DFT results

r2SCAN on HSE06 geometries gives the Sr-Sr pair (Sr_Hf–Sr_Hf) in o-HfO₂ (space group Pca2₁, No. 29) (charge 0, spin 1, about C1 symmetry, nucleus: O with 1 O at 1.46 Å, 2 Hf at 2.09 to 2.56 Å and 2 Sr at 2.39 to 2.48 Å, part of the defect, 3.35 Å from the atom with the most spin) (remark: the electron may be partly the host's own) a quadrupole coupling eQVzz/h of ¹⁷O of -19.0 MHz and a net spin on the atom (in its Voronoi cell) of 0.003 electrons.
r2SCAN on HSE06 geometries predicts that the Ga-Hf pair (Ga_Al–Hf_Al) in alpha-Al₂O₃ (space group R3̄c, No. 167) (charge 0, spin 1/2, about C3 symmetry, nucleus: O with 3 Al at 1.85 to 2.00 Å and 1 Ga at 1.87 Å, 1.87 Å from the atom with the most spin, mean of 3 alike) (remark: this charge is never the stable one) has a quadrupole coupling eQVzz/h of ¹⁷O of 2.53 MHz and a net spin on the atom (in its Voronoi cell) of 0.028 electrons.
r2SCAN on HSE06 geometries gives the Al-Li pair (Al_Ga–Li_Ga) in beta-Ga₂O₃ (charge +1, spin 3/2, on the Ga site with 4 O at a mean 1.84 Å and the Ga site with 6 O at a mean 2.00 Å, about C1 symmetry, nucleus: O with 3 Ga at 1.85 to 2.00 Å, 4.98 Å from the atom with the most spin) (remark: the ground state is unsure) a quadrupole coupling eQVzz/h of ¹⁷O of 2.51 MHz and a net spin on the atom (in its Voronoi cell) of 0.172 electrons.
r2SCAN on HSE06 geometries predicts that Ag on Ge's site in rutile GeO2 (space group P42/mnm) (charge 0, spin 1/2, about D2h symmetry, nucleus: O with 2 Ge at 1.86 to 1.90 Å and 1 Ag at 1.97 Å, 1.97 Å from the atom with the most spin, mean of 4 alike) has a quadrupole coupling eQVzz/h of ¹⁷O of 10.0 MHz and a net spin on the atom (in its Voronoi cell) of 0.037 electrons.
r2SCAN on HSE06 geometries gives N on O's site next to Si on Hf's site in HfSiO4 (space group I41/amd) (charge -2, spin 1/2, about C1 symmetry, nucleus: O with 1 Si at 1.59 Å and 1 Hf at 2.07 Å, 2.81 Å from the atom with the most spin) a quadrupole coupling eQVzz/h of ¹⁷O of -2.63 MHz and a net spin on the atom (in its Voronoi cell) of 0.047 electrons.
r2SCAN on HSE06 geometries gives F on O's site next to Mg on Zr's site in monoclinic ZrO2 (space group P21/c) (charge 0, spin 1/2, on the O site with 3 Zr at a mean 2.09 Å, about C1 symmetry, nucleus: O with 1 Mg at 2.18 Å and 2 Zr at 2.20 to 2.25 Å, with the most spin) (remark: this charge is never the stable one) a quadrupole coupling eQVzz/h of ¹⁷O of -13.8 MHz and a net spin on the atom (in its Voronoi cell) of 0.797 electrons.
r2SCAN on HSE06 geometries predicts that the Al-H pair (Al_Zr–Hᵢ) in HfZrO₄ (space group Pc, No. 7) (polar orthorhombic phase, Hf and Zr in alternate (001) planes, charge +1, spin 1/2, about C1 symmetry, nucleus: O with 2 Zr at 2.09 to 2.21 Å, 1 Hf at 2.19 Å and 1 O at 2.28 Å, 2.28 Å from the atom with the most spin) (remark: a lower, rearranged state exists) has a quadrupole coupling eQVzz/h of ¹⁷O of -4.52 MHz and a net spin on the atom (in its Voronoi cell) of 0.341 electrons.